First-principles data

hexagonal cadmium(II) sulfide, bismuth dopant on a cadmium site (Bi_Cd)
functional: r2SCAN+rVV10
nearest-neighbor Bi-S distance (charge state 0): 2.70 angstrom
Δr(Bi) from the lattice site, q = 0: 0.70 angstrom